r2SCAN+D3(BJ) run on rhombohedral As2Te3, Bi_As, on 1 of 14 sublattice sites finished: energy of substitution = -0.52 eV
MACE-MPA-0 (machine-learned potential) run on intermetallic SrCuAl2 in #166, Zr_Sr, on 1 of 8 sublattice sites finished: energy of substitution = 0.92 eV
rev-vdW-DF2 run on rhombohedral BaBiO3 in #148, Hf_Ba, on 1 of 8 sublattice sites (remark: doubtful: it includes the strain energy of another functional's geometry) finished: energy of substitution = -2.19 eV
PET-MAD-S 1.6+D3(BJ) (machine-learned potential) run on Sb2AsS2 in C2/m, Al substituting for Sb (3-fold site), 1 in 12 finished: energy of substitution = -0.31 eV
PBEsol run on A15 Nb3Ir, Na_Ir, on 1 of 8 sublattice sites finished: energy of substitution = 5.51 eV
r²SCAN run on α-B in #166, Se_B (7-fold site), on 1 of 48 sublattice sites finished: energy of substitution = 5.24 eV
HSE06 run on SrGe3 (strontium germanide) in #139, Ga_Ge (site 2 of 2), on 1 of 24 sublattice sites finished: energy of substitution = -0.15 eV
PBEsol run on ordered W0.5Mo0.5C in #44, Se_C (next to 4 Mo and 2 W), on 1 of 16 sublattice sites finished: energy of substitution = 2.71 eV
r²SCAN run on Ti3Se4 (titanium selenide) in #176, Re_Ti, on 1 of 12 sublattice sites finished: energy of substitution = 3.21 eV
HSE06 run on ordered Mg0.4Cd0.2Zn0.4O in #44, Hg_Zn (site 1 of 2), on 1 of 10 sublattice sites finished: energy of substitution = 2.89 eV
HSE06 run on Pd3Te4 (palladium telluride) in #12, I_Te (4-fold site), on 1 of 16 sublattice sites (remark: doubtful: it includes the strain energy of another functional's geometry) finished: energy of substitution = 0.43 eV
PBEsol run on intermetallic Rh2NiZn3 in #164, Al_Zn (next to 1 Ni, 7 Rh and 6 Zn), on 1 of 18 sublattice sites finished: energy of substitution = -1.63 eV
LDA run on ZnSe (zinc selenide) in #136, Sb_Se, on 1 of 16 sublattice sites (remark: doubtful: it includes the strain energy of another functional's geometry) finished: energy of substitution = 2.53 eV
LDA run on CaAs2 (calcium arsenide) in #62, Si_As (7-fold site), on 1 of 16 sublattice sites (remark: doubtful: it includes the strain energy of another functional's geometry) finished: energy of substitution = 0.84 eV
r2SCAN+D3(BJ) run on 2Ha-TaSe2, Gd_Ta, on 1 of 8 sublattice sites finished: energy of substitution = -0.73 eV
r2SCAN+D3(BJ) run on TiZr2TaSe8 (titanium zirconium tantalum selenide) in #12, Br_Se (site 1 of 4), on 1 of 16 sublattice sites finished: energy of substitution = -0.37 eV
HSE06 run on ordered HfGe0.5Si0.5O4 in #35, In_Si, on 1 of 4 sublattice sites (remark: doubtful: it includes the strain energy of another functional's geometry) finished: energy of substitution = 5.67 eV
r²SCAN run on magnetite (Fe3O4) in Fd-3m, Zr substituting for Fe (4-fold site), 1 in 12 (remark: doubtful) finished: energy of substitution = -5.05 eV
PBEsol run on A15 V3Pd, As_V, on 1 of 24 sublattice sites finished: energy of substitution = -0.42 eV
SevenNet-0 (machine-learned potential) run on Cu3Ge (copper germanide) in #194, Li_Cu, on 1 of 18 sublattice sites finished: energy of substitution = -0.56 eV
SevenNet-0 (machine-learned potential) run on intermetallic La3Ir8In in #160, Sn_In, on 1 of 4 sublattice sites finished: energy of substitution = 0.15 eV
r2SCAN+rVV10 run on CsLiHgTe2 (cesium lithium mercury telluride) in #119, Zn_Li, on 1 of 5 sublattice sites finished: energy of substitution = 2.16 eV
HSE06 run on L12 AuCu3, Zn_Cu, on 1 of 24 sublattice sites (remark: doubtful) finished: energy of substitution = -0.32 eV
HSE06 run on wurtzite CdSe, Cu_Cd, on 1 of 18 sublattice sites (remark: doubtful: it includes the strain energy of another functional's geometry) finished: energy of substitution = 2.05 eV
PET-MAD-S 1.6 (machine-learned potential) run on intermetallic Ta5Mo3 in #12, Nb_Ta (site 3 of 3), on 1 of 15 sublattice sites finished: energy of substitution = 0.12 eV
HSE06 run on Ca2ZrPbO6 (calcium zirconium lead oxide) in #146, Se_O (site 1 of 2), on 1 of 24 sublattice sites finished: energy of substitution = 4.45 eV
HSE06 run on Sc2Pd9Te (scandium palladium telluride) in #123, P_Te, on 1 of 4 sublattice sites (remark: doubtful: it includes the strain energy of another functional's geometry) finished: energy of substitution = -0.37 eV
PBEsol run on intermetallic Y4Pd3Cu in #25, Sr_Y (next to 7 Pd), on 1 of 16 sublattice sites finished: energy of substitution = 0.93 eV
TM run on TiOBr in Pmmn, Cl substituting for Br, 1 in 8 (remark: doubtful: it includes the strain energy of another functional's geometry) finished: energy of substitution = -0.54 eV
PBEsol run on ordered In0.6Ga0.4As0.2Sb0.8 in #5, Cd_Ga (site 2 of 2), on 1 of 6 sublattice sites finished: energy of substitution = 0.53 eV
PBEsol run on intermetallic NbRu3Al2 in #123, Zn_Al, on 1 of 8 sublattice sites (remark: doubtful) finished: energy of substitution = 1.47 eV
PET-OMat-S (machine-learned potential) run on Nb3GaC in Cmcm, Ti substituting for Nb (14-fold site), 1 in 18 finished: energy of substitution = -0.40 eV